Computed values

crystal; case; method; remark; result
oxidation of Si(OSiH₃)₂(SiH₃)-H at its Si-H bond by the ClO⁻ anion in aqueous solution (Si native oxide cluster model); stepwise oxidation mechanism, 3 additional explicit waters, etchant concentration 1 mol/L; LC-ωPBE-D3(BJ)/SMD//B3LYP-D4; this method missed its lab check; "Gibbs free energy of association of the separated reactants into the reactant complex at 25 °C 40.2 kJ/mol; ΔG of the adduct intermediate with respect to the separate reactants at 25 °C 29.9 kJ/mol; G(TS2) − G(separated reactants), H–O forming, Si–H breaking, O–Cl breaking, 25 °C 86.8 kJ/mol; relative free energy of the product complex (PC) at 25 °C, with the sum of the isolated reactants set to zero -406.1 kJ/mol"
the aqueous cleavage of the Si-O bond of SiH(GeH3)2-OH (a cluster model of SiGe) by water; 3 further explicit waters, in pure water, associative path; r2SCAN-D4/SMD//B3LYP-D4; this method missed its lab check; "Gibbs free energy of association of the separated reactants into the reactant complex at 25 °C 8.7 kJ/mol; ΔG of the adduct intermediate with respect to the separate reactants at 25 °C 76.9 kJ/mol; relative free energy of the product complex (PC) at 25 °C, with the sum of the isolated reactants set to zero 8.5 kJ/mol"
breaking of the Ge-H bond of GeH₃-H by HF₂⁻ ions accompanied by NH₄⁺ in aqueous solution; 3 extra explicit H2O, [preassociated etchant] = 1 M, direct route, no adduct; r2SCAN-D4/SMD//B3LYP-D4; this method missed its lab check; "Gibbs free energy of association of the separated reactants into the reactant complex at 25 °C 29.2 kJ/mol; relative Gibbs free energy of the TS for Ge–F formation, Ge–H cleavage and H transfer at 25 °C (separated reactants = 0) 114.8 kJ/mol; relative free energy of the product complex (PC) at 25 °C, with the sum of the isolated reactants set to zero 15.5 kJ/mol"
breaking of the silicon-silicon bond in SiH₂(SiH₃)-SiH₃ (a molecular model of silicon) by the OH⁻ ion in water; microsolvated with 1 extra H2O, 1 mol·L⁻¹ etchant, associative (via adduct); LC-ωPBE-D3(BJ)/SMD//B3LYP-D4; "this method missed its lab check; with so few waters the separated reactants lie too high, so the etchant seems too reactive"; "Gibbs free energy of association of the separated reactants into the reactant complex at 25 °C 26.9 kJ/mol; Gibbs free energy of the first intermediate (adduct) relative to the separated reactants at 25 °C 17.7 kJ/mol; ΔG‡ of TS2 (Si–Si scission, 25 °C) measured from the separated reactants 27.3 kJ/mol; Gibbs free energy of the second intermediate (bond cleaved, new group on the central atom) relative to the separated reactants at 25 °C 23.6 kJ/mol; G_rel of the 3rd TS (H transfer, T = 25 °C, zero at separated reactants) 21.0 kJ/mol; relative free energy of the product complex (PC) at 25 °C, with the sum of the isolated reactants set to zero -65.6 kJ/mol"
aqueous cleavage of the Si-H bond of SiH-H on an edge of a ten-atom cage cut from silicon and capped with H, as on a (100) face (a cluster model of silicon) by HF2⁻ with NH4⁺; with 3 extra water molecules treated explicitly, 1 mol L⁻¹ preassembled etchant, via an associative pathway; ωB97M-V/C-PCM//B3LYP-D4; this method missed its lab check; "Gibbs free energy of association of the separated reactants into the reactant complex at 25 °C 46.0 kJ/mol; ΔG_TS1 vs. isolated reactants (Si–F bond making plus 2 H transfers, T = 25 °C) 84.6 kJ/mol; ΔG of the adduct intermediate with respect to the separate reactants at 25 °C 70.1 kJ/mol; free energy of the Si–H cleavage/H-transfer transition state TS2 at 25 °C relative to the reactants at infinite separation 90.6 kJ/mol; relative free energy of the product complex (PC) at 25 °C, with the sum of the isolated reactants set to zero -5.5 kJ/mol"
Sn–O bond cleavage in SnF₃-OSn(OH)₃ (a cluster model of SnO₂) by HF₂⁻ in aqueous solution; 3 additional explicit H₂O, etchant at 1 mol L⁻¹, path starting with binding of the new group at the metal center; ωB97M-V/C-PCM//B3LYP-D4; "this method missed its lab check; includes the metal's uptake of water; the metal may hold too few waters; forms with a further bridge, which can be much lower, were left out"; "Gibbs free energy of association of the separated reactants into the reactant complex at 25 °C -189.7 kJ/mol; first transition-state free energy with respect to infinitely separated reactants (tin–fluorine bond formation and hydrogen transfer, 25 °C) -142.0 kJ/mol; free energy of intermediate 1 (bond not yet cleaved, new ligand other than water bound to the metal) at 25 °C with respect to the separated reactants -228.1 kJ/mol; Gibbs energy of the second transition state relative to the separated reactants (Sn-F forms, Sn-O breaks and H transfer, 25 °C) -156.1 kJ/mol; Gibbs free energy of the second intermediate (bond intact, new non-water ligand on the metal) relative to the separated reactants at 25 °C -247.4 kJ/mol; ΔG(TS3, Sn–O cleavage) vs. separated reactants at 25 °C -167.2 kJ/mol"
aqueous cleavage of the Si-As bond of SiF3-AsH2 (a cluster model of arsenic-doped silicon) by HF; 3 additional explicit water molecules, 1 M etchant, associative mechanism; ωB97M-V/SMD//B3LYP-D4; this method missed its lab check; "Gibbs free energy of association of the separated reactants into the reactant complex at 25 °C 36.3 kJ/mol; Gibbs free energy of the first intermediate (adduct) relative to the separated reactants at 25 °C 10.4 kJ/mol; Gibbs free energy of TS2 (Si–O bond formation) relative to the separated reactants at 25 °C 44.0 kJ/mol; Gibbs free energy change from the separated reactants to the second intermediate, an adduct, at 25 °C 39.9 kJ/mol; TS3 free energy vs. free reactants (H transfer with Si-As bond rupture, 25 °C) 43.5 kJ/mol"
HF₂⁻-induced Ge–Ge cleavage of Ge(OH)F₂-GeH₃ in water (cluster model for Ge); 3 additional explicit water molecules, 1 M etchant, associative mechanism; PBE0-D3(BJ)/SMD//B3LYP-D4; this method missed its lab check; "Gibbs free energy of association of the separated reactants into the reactant complex at 25 °C 21.1 kJ/mol; Gibbs free energy of the first intermediate (adduct) relative to the separated reactants at 25 °C 8.0 kJ/mol; free energy of the second transition state (Ge-F bond formation with 3 hydrogen transfers) with respect to the isolated reactants at 25 °C 51.5 kJ/mol; Gibbs free energy change from the separated reactants to the second intermediate, an adduct, at 25 °C 19.6 kJ/mol; Gibbs energy of the third transition state relative to the separated reactants (Ge-Ge breaks and H transfer, 25 °C) 140.1 kJ/mol; G_rel of intermediate 3 (bond cleaved, new substituent on the central atom, 25 °C, zero at isolated reactants) 118.0 kJ/mol"
the aqueous cleavage of the Ge-N bond of GeF3-NH2 (a cluster model of the oxidised surface of a nitride of Ge) by H2O2 (keeping its O-O bond); 3 further explicit waters, etchant at 1 mol/L, associative path; ωB97M-V/C-PCM//B3LYP-D4; this method missed its lab check; "Gibbs free energy of association of the separated reactants into the reactant complex at 25 °C 38.3 kJ/mol; Gibbs free energy of the first intermediate (adduct) relative to the separated reactants at 25 °C 1.9 kJ/mol; ΔG of TS2 vs. separated reactants (H transfer, 25 °C) 6.2 kJ/mol; Gibbs free energy change from the separated reactants to the second intermediate, an adduct, at 25 °C 1.8 kJ/mol; free energy of adduct intermediate IM3 with respect to the isolated reactants at 25 °C -40.2 kJ/mol; relative Gibbs energy of TS4 (Ge-O bond forming, 25 °C, separated reactants = 0) -34.0 kJ/mol"
the aqueous cleavage of the Si-O bond of SiF3-OSi(OH)3 (a cluster model of SiO2) by HF2⁻; 4 further explicit waters, etchant at 1 mol/L, associative path; LC-ωPBE-D3(BJ)/SMD//B3LYP-D4; this method missed its lab check; "Gibbs free energy of association of the separated reactants into the reactant complex at 25 °C 7.3 kJ/mol; Gibbs free energy of the first intermediate (adduct) relative to the separated reactants at 25 °C -30.9 kJ/mol; ΔG(TS2, Si–F formation + H transfer) vs. separated reactants at 25 °C -6.1 kJ/mol; Gibbs free energy change from the separated reactants to the second intermediate, an adduct, at 25 °C -29.7 kJ/mol; free energy of adduct intermediate IM3 with respect to the isolated reactants at 25 °C -44.4 kJ/mol; TS4 Gibbs energy ΔG referenced to the separate reactants at 25 °C (Si–O bond rupture) -20.2 kJ/mol"
cleavage of the Ge-Ge linkage in the Ge cluster model Ge(GeH₃)₃-GeH₃ by aqueous F⁻ together with NH₄⁺; 3 extra explicit H2O, [preassociated etchant] = 1 M, direct route, no adduct; LC-ωPBE-D3(BJ)/SMD//B3LYP-D4; this method missed its lab check; "Gibbs free energy of association of the separated reactants into the reactant complex at 25 °C 23.8 kJ/mol; G_rel of the intermediate after bond scission and attachment of a new group to the center (25 °C, reference: separated reactants) 163.8 kJ/mol; ΔG of TS2 vs. separated reactants (H transfer, 25 °C) 182.4 kJ/mol; relative free energy of the product complex (PC) at 25 °C, with the sum of the isolated reactants set to zero 77.5 kJ/mol"
aqueous-phase Si-N cleavage by HF + H₃PO₄ in Si(NH₂)(OH)₂-N(SiH₃)₂ (SiN cluster model); with 3 extra water molecules treated explicitly, 1 mol L⁻¹ preassembled etchant, via an associative pathway; ωB97M-V/SMD//B3LYP-D4; this method missed its lab check; "Gibbs free energy of association of the separated reactants into the reactant complex at 25 °C -11.3 kJ/mol; first transition-state free energy with respect to infinitely separated reactants (silicon–fluorine bond formation and hydrogen transfer, 25 °C) 0.3 kJ/mol; Gibbs free energy of the first intermediate (adduct) relative to the separated reactants at 25 °C -33.7 kJ/mol; ΔG of TS2 vs. separated reactants (H transfer, 25 °C) -16.4 kJ/mol; Gibbs free energy change from the separated reactants to the second intermediate, an adduct, at 25 °C -22.2 kJ/mol; ΔG(TS3, Si–N cleavage) vs. separated reactants at 25 °C -5.9 kJ/mol"
Si–Ge bond cleavage in SiF₃-Ge(GeH₃)₃ (a cluster model of SiGe) by HF₂⁻ in aqueous solution; 3 additional explicit water molecules, 1 M etchant, associative mechanism; LC-ωPBE-D3(BJ)/SMD//B3LYP-D4; this method missed its lab check; "Gibbs free energy of association of the separated reactants into the reactant complex at 25 °C 30.1 kJ/mol; Gibbs free energy of the first intermediate (adduct) relative to the separated reactants at 25 °C -4.9 kJ/mol; ΔG(TS2, Si–F formation + H transfer) vs. separated reactants at 25 °C 20.1 kJ/mol; Gibbs free energy change from the separated reactants to the second intermediate, an adduct, at 25 °C 0.5 kJ/mol; G_rel of intermediate 3 (bond cleaved, new substituent on the central atom, 25 °C, zero at isolated reactants) 15.4 kJ/mol; relative free energy of the product complex (PC) at 25 °C, with the sum of the isolated reactants set to zero -109.8 kJ/mol"
Si(GeH₃)(OH)₂–GeH₃ + H2O (aqueous Si–Ge cleavage, SiGe cluster model); associative reaction in pure water with 6 more waters included explicitly; ωB97M-V/SMD//B3LYP-D4; this method missed its lab check; "Gibbs free energy of association of the separated reactants into the reactant complex at 25 °C 11.8 kJ/mol; ΔG of TS1 for Si-O bond formation at 25 °C with respect to the separate reactants 57.4 kJ/mol; Gibbs free energy of the first intermediate (adduct) relative to the separated reactants at 25 °C 52.3 kJ/mol; ΔG_TS2 (Si-Ge breaking + H transfer, T = 25 °C, relative to the free reactants) 73.7 kJ/mol; Gibbs free energy of the second intermediate (bond cleaved, new group on the central atom) relative to the separated reactants at 25 °C 45.4 kJ/mol; relative free energy of the product complex (PC) at 25 °C, with the sum of the isolated reactants set to zero -86.0 kJ/mol"
NH₃-assisted Si-Ge hydrolysis step in aqueous etching of SiGe (modeled by the SiH(GeH₃)(OH)-GeH₃ cluster); 3 additional explicit water molecules, 1 M etchant, associative mechanism; ωB97M-V/C-PCM//B3LYP-D4; this method missed its lab check; "Gibbs free energy of association of the separated reactants into the reactant complex at 25 °C 18.4 kJ/mol; first transition-state free energy with respect to infinitely separated reactants (silicon–oxygen bond formation and hydrogen transfer, 25 °C) 47.9 kJ/mol; Gibbs free energy of the first intermediate (adduct) relative to the separated reactants at 25 °C 39.2 kJ/mol; Gibbs free energy of the second intermediate (bond cleaved, new group on the central atom) relative to the separated reactants at 25 °C 11.6 kJ/mol; G_rel of the 3rd TS (H transfer, T = 25 °C, zero at separated reactants) 25.4 kJ/mol; relative free energy of the product complex (PC) at 25 °C, with the sum of the isolated reactants set to zero -56.4 kJ/mol"
the aqueous cleavage of the Si-O bond of Si(OSiH3)F2-OSiH3 (a cluster model of SiO2) by acid hydrolysis with H3O⁺; 1 further explicit water, etchant at 1 mol/L, associative path; PBE0-D3(BJ)/SMD//B3LYP-D4; "this method missed its lab check; with so few waters the separated reactants lie too high, so the etchant seems too reactive"; "Gibbs free energy of association of the separated reactants into the reactant complex at 25 °C 39.8 kJ/mol; Gibbs free energy of the first intermediate (adduct) relative to the separated reactants at 25 °C 91.4 kJ/mol; ΔG of TS2 vs. separated reactants (H transfer, 25 °C) 108.0 kJ/mol; Gibbs free energy change from the separated reactants to the second intermediate, an adduct, at 25 °C 92.3 kJ/mol; free energy of adduct intermediate IM3 with respect to the isolated reactants at 25 °C 92.5 kJ/mol; G_rel of the 3rd TS (H transfer, T = 25 °C, zero at separated reactants) 104.6 kJ/mol"
cleavage of the Ge-Ge linkage in the Ge cluster model GeH(OH)₂-GeH₃ by aqueous F⁻ together with NH₄⁺; 3 extra explicit H2O, [preassociated etchant] = 1 M, direct route, no adduct; PBE0-D3(BJ)/SMD//B3LYP-D4; this method missed its lab check; "Gibbs free energy of association of the separated reactants into the reactant complex at 25 °C 15.4 kJ/mol; Gibbs energy at 25 °C of transition state 1 (Ge–F formation with Ge–Ge scission) with respect to the infinitely separated reactants 115.7 kJ/mol; G_rel of the intermediate after bond scission and attachment of a new group to the center (25 °C, reference: separated reactants) 107.2 kJ/mol; ΔG of TS2 vs. separated reactants (H transfer, 25 °C) 119.2 kJ/mol; relative free energy of the product complex (PC) at 25 °C, with the sum of the isolated reactants set to zero 33.3 kJ/mol"
SiH(SiH₃)₂-H + HF (Si-H cleavage in water, Si cluster model); no further explicit solvent waters, etchant at 1 M, direct pathway, no adduct; LC-ωPBE-D3(BJ)/SMD//B3LYP-D4; this method missed its lab check; "Gibbs free energy of association of the separated reactants into the reactant complex at 25 °C 20.4 kJ/mol; relative Gibbs free energy of the TS for Si–F formation, Si–H cleavage and H transfer at 25 °C (separated reactants = 0) 171.4 kJ/mol; relative free energy of the product complex (PC) at 25 °C, with the sum of the isolated reactants set to zero -55.9 kJ/mol"
aqueous Si–H bond cleavage in SiH₃-H by H2O with the assistance of H₃PO₄; direct reaction in 1 M etchant without forming an adduct, 3 extra explicit solvent waters; DLPNO-CCSD(T)/CBS//B3LYP-D4 plus ωB97M-V/SMD solvation; this method missed its lab check; "Gibbs free energy of association of the separated reactants into the reactant complex at 25 °C 28.1 kJ/mol; Gibbs energy of the activated complex minus that of the isolated reactants at 25 °C (Si–O formation and Si–H rupture with 4-fold hydrogen transfer) 142.7 kJ/mol; relative free energy of the product complex (PC) at 25 °C, with the sum of the isolated reactants set to zero -31.7 kJ/mol"
Ge–O bond cleavage in Ge(SiH₃)₃-OH (a cluster model of SiGe) by HF together with H₃O⁺ in aqueous solution; with 3 extra water molecules treated explicitly, 1 mol L⁻¹ preassembled etchant, via an associative pathway; LC-ωPBE-D3(BJ)/SMD//B3LYP-D4; this method missed its lab check; "Gibbs free energy of association of the separated reactants into the reactant complex at 25 °C 7.3 kJ/mol; ΔG of the adduct intermediate with respect to the separate reactants at 25 °C 13.2 kJ/mol; relative free energy of the product complex (PC) at 25 °C, with the sum of the isolated reactants set to zero 7.4 kJ/mol"
Ti–O bond cleavage in Ti(OH)₃-OTi(OH)₃ (a cluster model of TiO₂) by HF₂⁻ in aqueous solution; no further explicit waters, etchant at 1 mol/L, a path on which the metal first binds the new group; ωB97M-V/C-PCM//B3LYP-D4; "this method missed its lab check; includes the metal's uptake of water; the metal may hold too few waters; with so few waters the separated reactants lie too high, so the etchant seems too reactive; forms with a further bridge, which can be much lower, were left out"; "Gibbs free energy of association of the separated reactants into the reactant complex at 25 °C -7.8 kJ/mol; first transition-state free energy with respect to infinitely separated reactants (titanium–fluorine bond formation and hydrogen transfer, 25 °C) -5.9 kJ/mol; free energy of intermediate 1 (bond not yet cleaved, new ligand other than water bound to the metal) at 25 °C with respect to the separated reactants -41.9 kJ/mol; Gibbs free energy of TS2 (Ti–F bond formation) relative to the separated reactants at 25 °C -21.6 kJ/mol; Gibbs free energy of the second intermediate (bond intact, new non-water ligand on the metal) relative to the separated reactants at 25 °C -70.4 kJ/mol; ΔG(TS3, Ti–O cleavage) vs. separated reactants at 25 °C -18.6 kJ/mol"
reaction Si(SiH₃)F₂-SiH₃ + H2O (Si-Si cleavage, aqueous, Si cluster model); no further explicit solvent waters, etchant at 1 M, direct pathway, no adduct; r2SCAN-D4/SMD//B3LYP-D4; this method missed its lab check; "Gibbs free energy of association of the separated reactants into the reactant complex at 25 °C 11.9 kJ/mol; Gibbs free energy of the TS relative to separated reactants, Si-O formation with Si-Si cleavage and H transfer, at 25 °C 132.1 kJ/mol; relative free energy of the product complex (PC) at 25 °C, with the sum of the isolated reactants set to zero -101.0 kJ/mol"
the aqueous cleavage of the Ge-Si bond of Ge(SiH3)(OH)F-SiH3 (a cluster model of SiGe) by OH⁻; 3 further explicit waters, etchant at 1 mol/L, associative path; LC-ωPBE-D3(BJ)/SMD//B3LYP-D4; this method missed its lab check; "Gibbs free energy of association of the separated reactants into the reactant complex at 25 °C 3.9 kJ/mol; first transition-state free energy with respect to infinitely separated reactants (germanium–oxygen bond formation and hydrogen transfer, 25 °C) 19.4 kJ/mol; Gibbs free energy of the first intermediate (adduct) relative to the separated reactants at 25 °C -10.8 kJ/mol; free energy of the second transition state (Ge–Si bond breaking) relative to the isolated reactants at 25 °C 85.7 kJ/mol; Gibbs free energy of the second intermediate (bond cleaved, new group on the central atom) relative to the separated reactants at 25 °C 80.0 kJ/mol; G_rel of the 3rd TS (H transfer, T = 25 °C, zero at separated reactants) 84.9 kJ/mol"
aqueous cleavage of the Si-O bond of the silicon oxynitride cluster model Si(NH₂)₂(OH)-OSiH₃ by HF₂⁻ with NH₄⁺; with 3 extra water molecules treated explicitly, 1 mol L⁻¹ preassembled etchant, via an associative pathway; ωB97M-V/SMD//B3LYP-D4; this method missed its lab check; "Gibbs free energy of association of the separated reactants into the reactant complex at 25 °C 11.1 kJ/mol; ΔG of TS1 for Si-F bond formation at 25 °C with respect to the separate reactants 33.7 kJ/mol; Gibbs free energy of the first intermediate (adduct) relative to the separated reactants at 25 °C -32.4 kJ/mol; ΔG of TS2 vs. separated reactants (H transfer, 25 °C) 9.8 kJ/mol; Gibbs free energy change from the separated reactants to the second intermediate, an adduct, at 25 °C -29.8 kJ/mol; G(TS3, Si-F forming) − G(separated reactants) at 25 °C -13.0 kJ/mol"
oxidation of the Si–Ge bond in the SiGe cluster model SiF₃-Ge(GeH₃)₃ by HO₂⁻ in water; stepwise oxidation mechanism, 3 additional explicit waters, etchant concentration 1 mol/L; PBE0-D3(BJ)/SMD//B3LYP-D4; this method missed its lab check; "Gibbs free energy of association of the separated reactants into the reactant complex at 25 °C 25.1 kJ/mol; ΔG of the adduct intermediate with respect to the separate reactants at 25 °C -48.2 kJ/mol; relative free energy ΔG of transition state 2 (H transfer accompanying Ge–O formation and rupture of Si–Ge and O–O) at 25 °C with the separated reactants taken as zero -29.7 kJ/mol; relative free energy of the product complex (PC) at 25 °C, with the sum of the isolated reactants set to zero -481.4 kJ/mol"
Si-Si bond breaking in SiH(OH)-Si by H2O with NH₃ assistance, edge site, ten-atom Si cage with H termination, (100)-face cluster model, aqueous; direct reaction in 1 M etchant without forming an adduct, 3 extra explicit solvent waters; ωB97M-V/SMD//B3LYP-D4; this method missed its lab check; "Gibbs free energy of association of the separated reactants into the reactant complex at 25 °C 19.5 kJ/mol; relative Gibbs free energy of transition state 1 at 25 °C (Si–O bond making, Si–Si bond breaking and H transfer, separated reactants = 0) 47.3 kJ/mol; G_rel of the intermediate after bond scission and attachment of a new group to the center (25 °C, reference: separated reactants) 15.6 kJ/mol; ΔG of TS2 vs. separated reactants (H transfer, 25 °C) 34.9 kJ/mol; relative free energy of the product complex (PC) at 25 °C, with the sum of the isolated reactants set to zero -59.2 kJ/mol"
oxidation of the Ge–H bond in the SiGe cluster model GeH(SiH₃)₂–H by H₂SO₅ in aqueous solution; +3 explicit H2O, [preassociated etchant] = 1 M, one-step oxidation; PBE0-D3(BJ)/SMD//B3LYP-D4; this method missed its lab check; "Gibbs free energy of association of the separated reactants into the reactant complex at 25 °C 34.5 kJ/mol; relative Gibbs energy of the TS referenced to separated reactants (Ge-O forms, H-O forms, Ge-H breaks, O-O breaks, H transfers, 25 °C) 100.1 kJ/mol; relative free energy of the product complex (PC) at 25 °C, with the sum of the isolated reactants set to zero -351.9 kJ/mol"
aqueous cleavage of the Si-O bond of Si(OSiH₃)₃-OH (a cluster model of SiO₂) by water (helped by NH₄⁺); 3 additional explicit water molecules, 1 M etchant, associative mechanism; LC-ωPBE-D3(BJ)/SMD//B3LYP-D4; this method missed its lab check; "Gibbs free energy of association of the separated reactants into the reactant complex at 25 °C 27.9 kJ/mol; ΔG_TS1 vs. isolated reactants (Si–O bond making plus 2 H transfers, T = 25 °C) 88.4 kJ/mol; ΔG of the adduct intermediate with respect to the separate reactants at 25 °C 87.6 kJ/mol; relative free energy of the product complex (PC) at 25 °C, with the sum of the isolated reactants set to zero 26.6 kJ/mol"
cleavage of the Si–Ge bond by aqueous F⁻ in the Si(GeH₃)(OH)₂-GeH₃ cluster model of SiGe; 6 additional explicit water molecules, 1 M etchant, associative mechanism; LC-ωPBE-D3(BJ)/SMD//B3LYP-D4; this method missed its lab check; "Gibbs free energy of association of the separated reactants into the reactant complex at 25 °C 7.1 kJ/mol; ΔG of TS1 for Si-F bond formation at 25 °C with respect to the separate reactants 39.2 kJ/mol; Gibbs free energy of the first intermediate (adduct) relative to the separated reactants at 25 °C 27.5 kJ/mol; free energy of the second transition state (Si–Ge bond breaking) relative to the isolated reactants at 25 °C 46.1 kJ/mol; Gibbs free energy of the second intermediate (bond cleaved, new group on the central atom) relative to the separated reactants at 25 °C 25.2 kJ/mol; G_rel of the 3rd TS (H transfer, T = 25 °C, zero at separated reactants) 27.5 kJ/mol"
water-induced Si–F bond scission in the Si(SiH₃)₃–F cluster model of post-halogen-etch Si in aqueous media; cluster-continuum, 1 added explicit waters, pure H2O, direct pathway without adduct intermediate; DLPNO-CCSD(T)/CBS//B3LYP-D4 plus ωB97M-V/SMD solvation; this method missed its lab check; "Gibbs free energy of association of the separated reactants into the reactant complex at 25 °C 22.4 kJ/mol; relative Gibbs energy of the TS at 25 °C (Si-O formation, Si-F cleavage and 2 H transfers, separated reactants = 0) 113.9 kJ/mol; relative free energy of the product complex (PC) at 25 °C, with the sum of the isolated reactants set to zero 34.9 kJ/mol"
reaction in which aqueous acid, as H₃O⁺, hydrolyzes the Zr–N bond of a ZrF₃-NH₂ cluster mimicking an oxidized zirconium nitride surface; 1 M etchant, +3 explicit H2O, hydrolytic cleavage; ωB97M-V/SMD//B3LYP-D4; "this method missed its lab check; includes the metal's uptake of water; the metal may hold too few waters"; "Gibbs free energy of association of the separated reactants into the reactant complex at 25 °C -158.0 kJ/mol; free-energy level of the transition state relative to the separated reactants, Zr-N bond scission with H transfer, 25 °C -115.5 kJ/mol; relative free energy of the product complex (PC) at 25 °C, with the sum of the isolated reactants set to zero -171.0 kJ/mol"
the aqueous oxidation of the Si-H bond of Si(SiH3)2F-H (a cluster model of silicon) by H2O2 with F⁻; 3 further explicit waters, etchant at 1 mol/L, its parts already together, multistep oxidation; r2SCAN-D4/SMD//B3LYP-D4; this method missed its lab check; "Gibbs free energy of association of the separated reactants into the reactant complex at 25 °C 17.3 kJ/mol; ΔG of the adduct intermediate with respect to the separate reactants at 25 °C 12.5 kJ/mol; ΔG(25 °C) for separated reactants → TS2 (Si–H and O–O cleavage with H–O formation and H transfer) 28.6 kJ/mol; relative free energy of the product complex (PC) at 25 °C, with the sum of the isolated reactants set to zero -436.0 kJ/mol"